First-principles data

| Crystal | Space group | Case | Method | Remark | Result |
|---|---|---|---|---|---|
| amorphous Ga-Zn-O with Ga:Zn = 2:1 | - | O atom (bonded to 2 Ga and 1 Zn; 2.98 Å from the defect) at an O vacancy (charge 0; the missing O was bonded to 3 Ga; nearest metals Ga at 1.4 Å, Ga at 1.6 Å, Ga at 2.3 Å, Ga at 3.4 Å and Zn at 3.4 Å) | r²SCAN | not checked against measurements; a learned potential made the glass; with the core hole its sign may differ | O 1s binding energy shift in the initial-state approximation, relative to the O mean in the pristine film -0.78 eV; O 1s binding energy shift without final-state effects, relative to the same atom in the absence of the defect -0.26 eV |
| tetragonal Pt₅AgSi | P4/mmm, No. 123 | - | r²SCAN | not checked against measurements | Pt-s fraction of the projected DOS at the Fermi energy 8 %; Pt p contribution to the projected density of states at the Fermi level 4 %; Pt d contribution to the projected density of states at the Fermi level 74 %; Ag-s fraction of the projected DOS at the Fermi energy 1 %; Ag d contribution to the projected density of states at the Fermi level 5 %; Si-s fraction of the projected DOS at the Fermi energy 1 % |
| amorphous multicomponent oxide with In, Ga and Zn cations in a mole ratio of 2:1:1 | - | Ga atom (neighbours O at 1.84, 1.88, 1.93 and 1.95 Å; nearest metal In at 2.97 Å; 1.8 Å from the defect) at an O vacancy (charge +1; the missing O was bonded to 1 In, 2 Ga and 1 Zn; nearest metals Ga at 1.8 Å, Ga at 1.9 Å, In at 2.2 Å, Zn at 2.2 Å and In at 3.7 Å) | r²SCAN | not checked against measurements; a learned potential made the glass; this method's Ga and In couplings were 30 to 70% too small in two measured radicals; the isotropic part lacks core polarization; this form is never the stable one in HSE06 | ⁶⁹Ga Fermi-contact hyperfine constant 322 MHz; ⁶⁹Ga principal hyperfine coupling (smallest in magnitude) 299 MHz; intermediate-magnitude principal value of the ⁶⁹Ga hyperfine tensor 303 MHz; gallium-69 principal hyperfine parameter A of largest magnitude 363 MHz |
| atomic P adsorbed on Al-terminated Al3Ti(110) | - | - | optB88-vdW//rev-vdW-DF2 | the same calculation in rev-vdW-DF2 missed its lab check | formation energy w.r.t. PH₃(g) + H₂(g) -1.01 eV |
| clean Ru(0001) | - | C atom (bonded to 3 H and C) of intact adsorbed EtCOOH, coverage 0.99 per nm² | RPBE ΔSCF on r2SCAN+rVV10 geometries | its lab check passed, but had no case like this; the hole is probably overscreened in this small cell | C 1s BE (vs. E_F, one-point calibration to experiment) 285.54 eV |
| gas-phase dissociative ionization e⁻ + GeH2(SMe2) → GeH2 + Me2S⁺ + 2 e⁻ | - | - | PBE0-D3(BJ)//ωB97X-D3(BJ) | not checked against measurements | thermochemical reaction threshold ΔE(0 K) 9.54 eV |
| MoP | P-6m2 | free-standing 1.13 nm thick (11-20) film, 7 atomic layers, 300 K, current along [0001] | PBEsol + non-self-consistent spin-orbit coupling on rescaled r2SCAN geometries | not checked against measurements; functionals differ widely on its moments | ballistic conductance per unit width at E − E_F = -0.2 eV 9.30 G₀/nm; ballistic conductance per unit width at E − E_F = -0.1 eV 7.67 G₀/nm; ballistic conductance per unit width at E − E_F = +0.1 eV 8.50 G₀/nm; ballistic conductance per unit width at E − E_F = +0.2 eV 8.94 G₀/nm |
| a-InGaZnO₄ cooled at a rate of 3 × 10¹² K/s | - | 13 O atoms (those within 4 Å of the defect) at interstitial H (charge -1; as H on metal; nearest metals Ga at 1.7 Å, Zn at 1.8 Å, Ga at 2.5 Å, In at 2.9 Å and In at 3.2 Å) | r²SCAN | not checked against measurements; a learned potential made the glass; usually not the lowest form at this charge; without the cell's charged background, about 0.2 eV higher per unit of positive charge | mean initial-state chemical shift in O 1s binding energy with respect to the same sites in the defect-free host -0.16 eV |
| amorphous multicomponent oxide with In, Ga and Zn cations in a mole ratio of 1:3:6 | - | Ga atom (bonded to 4 O; 3.18 Å from the defect) at interstitial H (charge -1; as a hydroxyl; nearest metals Zn at 2.5 Å, Zn at 2.5 Å, Zn at 2.6 Å, Zn at 2.8 Å and Zn at 3.0 Å) | r²SCAN | such values missed their lab check; a learned potential made the glass; it may ionize in a larger cell; metals trap two of the electrons, and in HSE06 such forms are almost never as stable as charge +1 | C_Q(⁷¹Ga) 12.5 MHz; η (EFG) 0.19 |
| the second intermediate in the aqueous cleavage of the Al-O bond of Al(OH)F(H2O)-OAl(OH)2(H2O) (a cluster model of Al2O3) by H2O2 (keeping its O-O bond) | - | 3 further explicit waters, etchant at 1 mol/L, a path on which the metal first binds the new group; at this point: with the bond whole and a new group other than water on the metal | B3LYP-D4/C-PCM | - | length of the Al–O bond to the leaving group 1.898 Å |
| non-crystalline HfO₂ with 6.7 surface OH groups per square nanometer | - | reaction [C6H5S]* + HfCl4 → Cl* + [C6H5S]HfCl3 at a full inhibitor layer of benzenethiol (bound by PhSH + OH* → C6H5S* + H2O; 4.2 per nm²), 1.19 nm² cell | ωB97M-V//r2SCAN+rVV10 | not checked against measurements; one patch of a glass that a learned potential made; other bonds change too | saddle-point energy relative to the isolated reactants -0.08 eV; surface reaction barrier starting from the adsorbed state 0.75 eV; ΔE, separated reactants → separated products 0.25 eV |
| polar o-HfO₂ co-doped on the cation sublattice with Al (3.12%) and Nb (3.12%) | - | stress-free, one quasi-random Hf30AlNbO64 cell, uniform polarization reversal with the polar and spacer layers swapping roles | DFT-LDA | the same calculation in r2SCAN+rVV10 missed its lab check; real films switch at far lower fields | intrinsic coercive field from max. dE/dP along the path, forward switching 17.4 MV/cm; intrinsic E_c from the steepest slope of the path (backward) 17.7 MV/cm |
| carbon-doped oxide (SiCOH) with one CH3 per Si (amorphous Si₂₂C₂₂O₃₃H₆₆ model) | - | reaction Si-O + HF → Si-F + H-O of one molecule with one Si-O bond, at one 1.63 Å bond picked for a low product, with the attacked Si bonded to 3 O and 1 C, and the leaving O to 2 Si at an angle of 135° to the bond, in the product | r2SCAN+rVV10 | the glass is a bond-switching model | partial charge of the attacked silicon from Bader analysis 3.15 e; q_Bader(leaving O) -1.47 e; partial charge (Bader) on the molecule's F -0.86 e; Bader charge on the transferred H atom 0.65 e |
| gas-phase reaction PH2(SMe) → PH + MeSH | - | - | ωB97M(2)//PBE0-D3(BJ) | not checked against measurements; the saddle lies below the separated products; the products need a change of spin | ΔH‡_298K for a single step 226.5 kJ mol⁻¹ |
| adsorbed aluminum cluster of 4 atoms on clean GaAs(110) | - | lowest form found, unreacted with the surface | rev-vdW-DF2 | the same calculation in r2SCAN+rVV10 missed its lab check; may include a change of the surface itself; an atom lies within the surface; the flat form isn't level | ΔE for detaching one adatom to infinite separation on the surface 1.02 eV |
| C at the Mo(110)/Ti(0001) coincidence interface | - | one solute atom per 1.05 nm², matched at 15:14 surface cells, rotated by 0.4°, Ti strained by 1.4% and -0.6% | r²SCAN | not checked against measurements; an idealized interface, with no sites tried inside the Ti; the partner has distorted; the host has moments that may be an artifact | free-surface segregation energy from an interstitial site in bulk Mo (negative if bound) (solute on the Ti fracture surface) -2.08 eV |
| gas-phase dissociation SnH2Et⁻ → SnH2⁻ + C2H5 | - | - | ωB97M-V//ωB97X-D3(BJ) | not checked against measurements | dissociation energy at 0 K 2.15 eV |
| polar dissociation of an isolated CHF₂Cl molecule to CHFCl⁺ and F⁻ by electron impact | - | - | PBE0-D3(BJ)//ωB97X-D3(BJ) | not checked against measurements | thermochemical reaction threshold ΔE(0 K) 10.18 eV |
| antipolar orthorhombic (Pbca) ZrO2 with La on 6.25% of the cation sites, Gd on 6.25% of the cation sites and compensating vacancies on 3.12% of the O sites | - | stress-free, one quasi-random Zr28La2Gd2O62 cell | HSE06 on r2SCAN+rVV10 geometries | not checked against measurements; 4f levels left out | computed energy gap (counting any defect levels) 5.38 eV |
| Ga₂O₃ (amorphous) | - | O atom (bonded to 3 Ga at 1.84 to 1.94 Å), defect-free, quenched sample 3 | r²SCAN | such values missed their lab check; a learned potential made the glass | C_Q(¹⁷O) 4.03 MHz; η (EFG) 0.10 |
| diamond (carbon) | - | point defect Bi(C) | r2SCAN with HSE06 band edges | not converged with the cell's size; such peaks were too low in GaN; this method missed its lab check on levels | emission peak energy for radiative hole capture in charge state 0 4.18 eV |
| gaseous SeH(CF3) | - | name: hydrido(trifluoromethyl)selenium | ωB97X-D3(BJ) | - | Se–H distance 1.463 Å; Se–C distance 1.951 Å; C–Se–H angle 92 degrees |
| N dangling bond bonded to three Ga, close to the interface of SiO₂ on polar GaN faces | - | 1.0 Å into the GaN from interface 2, the N face, (000-1), of GaN against SiO2, total charge 0, reaction: N• + H2 → N-H + H | r²SCAN | one path at one site in one model; the products have a lower arrangement; not checked against measurements | reverse reaction barrier 0.91 eV |
| non-crystalline Al₂O₃ carrying 7.2 OH per nm² of surface | - | F atom (bonded to Ti; one of 3 alike) of intact adsorbed TiF4, coverage 0.90 per nm² | r2SCAN on r2SCAN+rVV10 geometries | one small patch, and a learned potential made the glass; the surface is metastable, as it has a lower form; partly dissociated, with a bond stretched by over 18%; a bond of the surface opens | Q_Bader of F (ground state) -0.64 e; F Bader charge (core-hole state, incl. hole charge) 0.03 e; change in adsorbate Bader electron population from the ground state to the core-hole state (overestimates electron transfer) 0.19; max–min spread in initial-state F 1s chemical shifts among like atoms 0.30 eV |
| gas-phase dipolar dissociation e⁻ + Cu(N₂) → N₂⁺ + Cu⁻ + e⁻ | - | - | CCSD(T)//ωB97X-D3(BJ) | not checked against measurements | thermochemical reaction threshold ΔE(0 K) 14.32 eV |
| gas-phase dissociation CuMe2 → CuMe + CH3 | - | - | ωB97M-V//ωB97X-D3(BJ) | not checked against measurements; the double hybrid and the other functionals disagree | bond strength (BDE, 0 K) 1.21 eV |
| jacutingaite (HgPt₂Se₃) | - | r2SCAN structure | LAK + Boltzmann transport with a constant mean free path | the same calculation in r2SCAN missed its lab check | Hall carrier concentration n_H at 295 K (from the magnitude of the mean R_H) 0.187 ×10²² cm⁻³; carrier Hall mobility normalised to a mean free path of 1 nm at 295 K 3.51 cm² V⁻¹ s⁻¹ |
| a-SiO₂ (1 OH : 6 Si) with a single La interstitial | - | charge +1, Fermi level at mid-gap, mean over cells' lowest sites | PBEsol on r2SCAN geometries | not checked against measurements; the glass is a bond-switching model | solution energy referenced to bulk La -3.60 eV; solution energy relative to a free La atom -8.35 eV |
| isolated Li⁰–Sr⁰ atom pair | - | lowest electronic state found, relative to the separate atoms | scalar-relativistic LDA | not checked against measurements | V(r = 1.4 Å) 8.606 eV; V(r = 1.5 Å) 6.351 eV; V(r = 1.6 Å) 4.819 eV; V(r = 1.8 Å) 2.978 eV; V(r = 2 Å) 1.915 eV; V(r = 2.2 Å) 1.201 eV |
| the reactant complex of the gas-phase ligand exchange MoF5 + Al(CH3)2Cl → MoClF4 + Al(CH3)2F | - | doublet | r2SCAN-D4//ωB97X-D3(BJ) (ωB97X-V for some structures) | not checked against measurements | relative enthalpy at 298 K (vs. separated reactants) -117.6 kJ mol⁻¹ |
| isolated H adatom on an unsupported MoSi₂N₄ monolayer | - | - | r2SCAN+rVV10 with spin–orbit coupling | depends on the cell's size; one charge is never the lowest in HSE06 (negative U); such values missed their lab check | (0/−1) defect level above the top of the valence band 0.65 eV; (0/−1) defect level below the bottom of the conduction band 1.26 eV; defect level ε(0/-1) with respect to the vacuum level -4.83 eV |
| hydroxylated wurtzite ZnO(0001), with 5.6 bridging OH per nm² | - | reaction O-H* + SiH3(NiPr2) → O-SiH3* + HNiPr2 (first ligand exchange), 1.08 nm² cell | r2SCAN+rVV10 | the polar slab has an unscreened field | ΔE_ZPE of the TS with respect to the separated reactants -0.02 eV; change in the reaction energy on including ZPE, for separated reactants going to separated products 0.07 eV |